Calculated properties

* surface step Rh(chd)* → Rh* + chd* on the Rh(100) surface, chd: 1,3-cyclohexadiene: harmonic transition-state theory on optB88-vdW//rev-vdW-DF2 (remark: the same calculation in rev-vdW-DF2 missed its lab check on barriers; the barrier may be far too high, as the path may not begin at the reactant's lowest pose; DFT didn't follow the whole path) log10 of the rate constant of the forward reaction in s⁻¹ at 200 °C -3.8, log10 of the rate constant of the forward reaction in s⁻¹ at 300 °C -0.7, log10 of the rate constant of the forward reaction in s⁻¹ at 400 °C 1.4, 300 °C reverse rate constant per site at unit coverages, log10(k/s⁻¹) -1.8
* wurtzite GaN [P63mc], calcium-cadmium pair (Ca_Ga–Cd_Ga), energetically preferred configuration in each charge state: DD-r2SCAN (remark: the spin is unsure; not checked against measurements) E(0/−1) - E_VBM 0.69 eV, d(ET − EV)/dp, 0/-1 level -2 meV/GPa, d[EC − ε(0/-1)]/dP 40 meV/GPa
* extra Co atom in PSG with P:Si = 1:8, charge 0 e, most stable site in each amorphous cell, cell-averaged: HSE06 on r2SCAN geometries (remark: not checked against measurements; the glass is a bond-switching model) solution energy relative to a free Co atom -1.67 eV
* amorphous In-Ga-Zn oxide (In:Ga:Zn = 1:1:2), O atom (bonded to 2 In and 2 Zn; 3.69 Å from the defect) at an O vacancy holding two H (charge +2; as one H on metal and a hydroxyl; the missing O was bonded to 1 In, 1 Ga and 2 Zn; nearest metals Zn at 2.0 Å, Zn at 2.0 Å, In at 2.2 Å, Ga at 2.4 Å and Zn at 3.4 Å): HSE06 on r2SCAN geometries (remark: such values missed their lab check; a learned potential made the glass) ¹⁷O quadrupolar coupling constant C_Q -4.30 MHz
* amorphous indium gallium zinc oxide with an atomic ratio of In:Ga:Zn = 2:1:2, O atom (bonded to 1 In and 2 Ga at 1.83 to 2.15 Å), no defects, quench #7: HSE06 on r2SCAN geometries (remark: such values missed their lab check; a learned potential made the glass) ¹⁷O quadrupolar coupling constant C_Q 5.08 MHz
* V2N [P-31m], vacancy-assisted gallium migration, on the V sublattice, in a pair with one V vacancy: PBEsol on r2SCAN geometries (remark: not checked against measurements; activation energies built on it missed their lab check) in-plane migration barrier, (001) plane 2.87 eV, upper bound on the migration barrier for three-dimensional diffusion 2.98 eV, maximum saddle-point energy of the dopant-moving jumps, with the lowest dopant–vacancy pair as zero 0.60 eV
* the aqueous cleavage of the Ga-O bond of Ga(OH)2(H2O)-OZn(OH)(H2O)2 (a cluster model of an oxide of In, Ga, Zn or Sn, such as IGZO or ITO) by oxalic acid, 3 further explicit waters, etchant at 1 mol/L, a path on which the metal first binds the new group: B3LYP-D4/C-PCM (remark: this method missed its lab check; the metal has fewer neighbors than in many solids, so may react far more easily than its film; the metal may hold too few waters; ωB97M-V's barriers on metals are below measured ones; forms with a further bridge, which can be much lower, were left out) Gibbs free energy increase at 25 °C between the two points that define the ωB97M-V barrier 64.8 kJ mol⁻¹
* interstitial H near the interface of SiO2 on Si0.5Ge0.5(001) strained to Si, 8.6 Å into the Si0.5Ge0.5 from interface 1, bonded to 1 Ge + 1 Si at charge +1, bonded to 1 Si at charge -1: DFT-HSE06 (remark: one site in one model) net spin magnetic moment in charge state +1 0.00 μ_B, minimum bond length at the H atom (H–Si bond), charge state +1 1.556 Å, IAO charge of the H atom, charge state +1 -0.11 e
* an O vacancy near the interface of HfO2 on GaAs(110), 0.0 Å into the GaAs from interface 1, the upper (110) face of GaAs against HfO2, at a site bonded to 1 Ga + 1 Hf: DFT-r2SCAN (remark: one site in one model; the same calculation in HSE06 missed its lab check) effective electron correlation energy, U_eff, of the defect in charge state +1 -0.09 eV, effective electron correlation energy, U_eff, of the defect in charge state 0 1.26 eV, effective electron correlation energy, U_eff, of the defect in charge state -1 0.06 eV
* a-InGaZnO4, O atom (bonded to 2 In and 1 Ga; 2.79 Å from the defect) at an O vacancy holding one H (charge -1; as H on metal; the missing O was bonded to 2 Ga and 1 Zn; nearest metals Ga at 1.5 Å, Ga at 1.5 Å, Zn at 2.0 Å, Zn at 3.8 Å and In at 3.8 Å): HSE06 on r2SCAN geometries (remark: such values missed their lab check; a learned potential made the glass; metals trap two of the electrons, and in HSE06 such forms are almost never as stable as charge +1) ¹⁷O quadrupolar coupling constant C_Q 4.75 MHz
* the aqueous cleavage of the Mo-N bond of MoO2(OH)-NHMoO2OH (a cluster model of the oxidised surface of a nitride of Mo) by H2O2 (keeping its O-O bond), 3 further explicit waters, etchant at 1 mol/L, a path on which the metal first binds the new group: ωB97M-V/C-PCM//B3LYP-D4 (remark: this method missed its lab check; includes the metal's uptake of water; the metal may hold too few waters; forms with a further bridge, which can be much lower, were left out) free energy of the product complex with respect to the isolated reactants at 25 °C -109.6 kJ mol⁻¹
* monoclinic ZrO2 [P21/c], gallium-nitrogen pair (Ga_Zr–N_O), charge -1, spin 1/2, on the O site with 3 Zr at a mean 2.09 Å, about C1 symmetry, nucleus: Ga with 5 O at 1.93 to 2.16 Å and 1 N at 1.98 Å, part of the defect, 1.98 Å from the atom with the most spin: DD-PBE0 on HSE06 geometries (remark: this charge is never the stable one; the isotropic part lacks core polarization) isotropic hf interaction constant a of ⁶⁹Ga -150 MHz, axial hyperfine coupling constant b of ⁶⁹Ga (with A∥ = a + 2b) 1.81 MHz
* Al2Sc [Fd-3m], freestanding (110) thin film (t = 0.36 nm), 3 atomic planes thick, aluminum outermost on each side: PBEsol on rescaled r2SCAN geometries (remark: not checked against measurements) energy per atom relative to the bulk crystal at 0 K (excess atoms referenced to Al metal) 0.960 eV per atom, nominal-area surface energy γ (0 K, excess atoms at the chemical potential of bulk Al metal) 1.53 J/m²
* NH2/H-terminated AlN(10-10) (one NH2 on each surface Al, one H on each surface N), band of the Al-N stretch of NH bonded to Al and Hf (mixed with the bend of NH bonded to Al and Hf; twist of NH2 bonded to Al and Hf; one mode per cell) at the reacting site before the step N-H* + N-Hf(NH2)3* → (N)2Hf(NH2)2* + NH3 (earlier: HfCl4 binds at N-H and loses Cl as HCl, then NH3 replaces the grafted group's Cl with NH2, releasing HCl (three times)), cell area 0.9 nm²: DFT-PBEsol (remark: another conformer than in r2SCAN+rVV10) band position (harmonic approximation) 792 1/cm
* gas-phase dissociative electron attachment e⁻ + TeCl(NEt2) → Te(NEt2) + Cl⁻: CCSD(T)//ωB97X-D3(BJ) (remark: not checked against measurements) thermodynamic threshold (T = 0 K) -0.81 eV
* CaMgSi2O6 (amorphous), reaction Mg-O + NH3 → Mg-NH2 + H-O of one molecule with one Mg-O bond, at one 1.96 Å bond picked as typical, with the attacked Mg bonded to 4 O, and the leaving O to 1 Si, 1 Mg and 1 Ca at angles of 104° and 127° to the bond, in the product: r2SCAN+rVV10 (remark: a learned potential made the glass; other bonds change too; the attacked bond doesn't fully break) separation between the Mg under attack and the departing O 2.11 Å, interatomic distance from the attacked Mg center to the N of the reacting molecule 2.09 Å, distance of the transferred hydrogen atom from the molecule's nitrogen atom 2.77 Å, r(leaving O···transferred H) 1.01 Å
* reaction MoCp2Cl2* → MoCpCl2* + (Cp)* on Mo(110) precovered with 1.7 (Cp) per nm², surface cell area 1.75 nm²: harmonic transition-state theory on rev-vdW-DF2 (remark: this method missed its lab check on clean surfaces' barriers; an adsorbed state may be short-lived; the path may rise further; only an estimate, as no saddle converged; may be too fast, as any rise to the separated fragments isn't counted) log10 of the rate constant of the forward reaction in s⁻¹ at 200 °C 7.5, log10 of the rate constant of the forward reaction in s⁻¹ at 300 °C 8.3, log10 of the rate constant of the forward reaction in s⁻¹ at 400 °C 8.9
* HF/H3O⁺-mediated cleavage of the Sn–N bond in aqueous solution (oxidised tin nitride surface modelled as a SnF3-NHSn(OH)3 cluster), 3 extra explicit H2O, [preassociated etchant] = 1 M, via initial coordination of the entering group to the metal: ωB97M-V/SMD//B3LYP-D4 (remark: this method missed its lab check; the metal has fewer neighbors than in many solids, so may react far more easily than its film; the metal may hold too few waters; ωB97M-V's barriers on metals are below measured ones; forms with a further bridge, which can be much lower, were left out) gas-phase electronic energy term in the Gibbs free energy barrier ΔG‡ at 25 °C 39.3 kJ mol⁻¹, continuum solvation correction ΔΔG_solv to the free-energy barrier at 25 °C 60.0 kJ mol⁻¹, ΔZPE‡ at 25 °C -9.6 kJ mol⁻¹, finite-temperature enthalpy correction to the Gibbs free energy barrier (without ZPVE) at 25 °C 2.3 kJ mol⁻¹, −TΔ‡S (25 °C) -3.9 kJ mol⁻¹
* CuAu-I ordered InGaAs2 [P-4m2], silver substitutional on gallium, total spin moment of 0 μB in the 0 charge state and 1 μB in the -1 charge state: r2SCAN + one-dimensional multiphonon theory with HSE06 coupling (remark: the spin is unsure; from an extrapolated curve; other routes probably dominate; depends on where the coupling is taken; such values missed their lab check badly, and real capture can be far faster) direct multiphonon hole capture cross-section at room temperature, charge state -1 2e-16 cm²
* protonolysis reaction BClI2(g) + HI(g) → BI3(g) + HCl(g): CCSD(T)//ωB97X-D3(BJ) molar reaction enthalpy ΔrH at T = 298 K 17.3 kJ mol⁻¹
* Ge(100)-p(2×2) (clean, buckled dimers), surface Ge atom (bonded to 3 Ge, and to Zr of the adsorbate; 0.3 Å below the adsorbate-free surface's top heavy atom) beside intact adsorbed ZrCl4, 0.78 nm⁻² coverage: r2SCAN+rVV10 min. Ge-Ge bond distance 2.45 Å, longest Ge–Ge bond 2.51 Å, substrate–adsorbate bond distance d(Ge–Zr) 2.74 Å
* Nb2N [P-31m], interstitial fluorine atom, ground-state site, F source: HF, by-product: H2: RPBE on rescaled r2SCAN geometries (remark: not checked against measurements) heat of solution without zero-point correction 2.66 eV, heat of solution with the ZPE correction calculated in r2SCAN 2.64 eV
* α-cristobalite SiO2(101) with 4.9 single silanols per nm², reaction O-La(iPrCp)2* + O3 → O-La(iPrCp)(iPrCpO3)* (oxidant's insertion; following O-H* + La(iPrCp)3 → O-La(iPrCp)2* + iPrCpH; the grafted La is bonded to two O and two OH of the surface), 1.63 nm² cell: r2SCAN+rVV10 (remark: the reference surface relaxed to a lower form) TS bond distance C-O, shorter of the two bonds formed in the reaction 1.71 Å, TS bond distance C-O, longer of the two bonds formed in the reaction 2.33 Å, lower bound on the imaginary mode frequency at the first-order saddle point 280 1/cm
* uncoated wurtzite-phase ZnO (10-10), ordered monolayer of the amine C10H6F17N (R-NH2 → RNH2*, R = 1H,1H,2H,2H-perfluorodecyl), 1.99 molecules/nm², 1 per cell: BEEF-vdW on rev-vdW-DF2 geometries (remark: this kind of calculation missed its lab check; such changes were mostly too negative) Φ_coated − Φ_uncoated (step in E_vac at zero band bending) -1.13 eV
* O dangling bond (backed by one Ge) with added H near the interface of GeO2 on Ge(111), distance from interface 2 into the amorphous GeO2: 5.3 Å: DFT-r2SCAN (remark: one site in one model; this method missed its lab check) length of the O-H bond, charge 0 0.969 Å, ωe of the O-H stretch, charge state 0 3702 1/cm, anharmonic O-H stretch wavenumber, charge state 0 3517 1/cm, harmonic O–²H stretching frequency, charge state 0 2695 1/cm, anharmonic O-D stretch wavenumber at charge state 0 2596 1/cm
* 4H-SiC, boron-oxygen pair (B_Si–O_i), 4H polytype, charge 0, C1 but nearly Cs symmetry, local vibrational mode: the 2nd highest of 3: HSE06 at r2SCAN's lattice harmonic wavenumber ν̃ 1056 1/cm
* the gas-phase reaction Hf(MeCp)2(CH3)2 + Si(OH)(CH3)(OSiH3)2 → Hf(OSi(CH3)(OSiH3)2)(MeCp)2(CH3) + CH4, second reactant: a molecular model of a silanol beside a methyl; surface modeled: a low-k organosilicate: ωB97M-V//ωB97X-D3(BJ) (remark: not checked against measurements) ΔH‡(298 K) relative to separated reactants on the singlet surface 0.0 kJ mol⁻¹
* IrAl3 [P63/mmc], Na3As-type structure, in tension along [2-1-10], other stresses relaxed: DFT-r2SCAN (remark: past the first instability in r2SCAN) min. Ir-Al distance at max. stress (neighbors defined at zero strain) 2.45 Å, max. Ir-Al interatomic distance at max. stress (zero-strain neighbor list) 3.22 Å, minimum Al–Al distance at maximum stress among atoms that are neighbors in the unstrained crystal 2.66 Å, maximum Al-Al distance at maximum stress among pairs that are neighbors at zero strain 3.14 Å
* Ag [Fm-3m], Ti_Ag at the unstable stacking fault along the 1/6[11-2] slip path on (111): RPBE on r2SCAN geometries (remark: not checked against measurements) E_seg at the site nearest the fault plane, negative for binding 0.036 eV, minimum segregation energy among sites near the fault, negative if attractive 0.001 eV
* amorphous In-Zn-O with In:Zn = 1:1, O atom (bonded to 1 In and 2 Zn; 2.91 Å from the defect) at interstitial H (charge +1; as a hydroxyl; nearest metals In at 2.6 Å, In at 2.7 Å, In at 2.8 Å, Zn at 3.0 Å and In at 3.1 Å): DFT-r2SCAN (remark: such values missed their lab check; a learned potential made the glass) ¹⁷O quadrupolar coupling constant C_Q 4.41 MHz, electric field gradient asymmetry parameter 0.23
* Ru(cyclo[CH2CHCHCHCHCH]) adsorbed on Ru(10-15) precovered with 11.8 O per nm², 1.35 nm² cell: RPBE//rev-vdW-DF2 (remark: the same calculation in rev-vdW-DF2 missed its lab check on clean surfaces; the layer rearranges into a higher form than its reference, and a lower one may exist; the search may have missed a lower arrangement of the layer) formation energy (reference species: Ru(s), CH4(g), H2(g)) 8.12 eV
* amorphous Ga-Zn-O with Ga:Zn = 1:2, O atom (bonded to 1 Ga and 3 Zn; 3.51 Å from the defect) at an O vacancy holding one H (charge -1; as H on metal; the missing O was bonded to 1 Ga and 2 Zn; nearest metals Zn at 1.3 Å, Zn at 2.0 Å, Ga at 2.7 Å, Ga at 3.2 Å and Ga at 3.4 Å): LAK on r2SCAN geometries (remark: such values missed their lab check; a learned potential made the glass; metals trap two of the electrons, and in HSE06 such forms are almost never as stable as charge +1) ¹⁷O quadrupolar coupling constant C_Q -2.43 MHz